First-principles data

Formula & System & Functional & Remark & Result \\
\hline
SiO₂/4H-SiC(11̄00) stack & Si atom (bonded to 2 O at 1.64 to 1.66 Å, 1 C at 1.87 Å and 1 Si at 2.51 Å; 1.5 Å from the defect's centre; 0.4 Å into the amorphous SiO2 from the interface) at an O vacancy (charge 0; 0.3 Å into the amorphous SiO2 from the interface) in a stack & HSE06 ΔSCF & atoms' shifts narrowly missed their lab check; one small model of the interface; the frozen core made Si's shifts 12% too large in test molecules; includes this model's interface dipole & core-level Si 2p binding-energy shift (relative to the mean line inside the 4H-SiC without the defect) 0.87 eV \\
Si(110) with an overlayer of SiO₂ & Si atom (bonded to 2 O at 1.61 to 1.62 Å, 1 S at 2.11 Å and 1 Si at 2.33 Å; bonded to the added S; 1.3 Å into the amorphous SiO2 from the interface) at a Si dangling bond (backed by two O and one Si) with added SH (charge 0; 2.1 Å into the amorphous SiO2 from the interface) in a stack & HSE06 ΔSCF & atoms' shifts narrowly missed their lab check; one small model of the interface; the frozen core made Si's shifts 12% too large in test molecules; includes this model's interface dipole & core-level Si 2p binding-energy shift (relative to the mean line inside the Si without the defect) 2.25 eV \\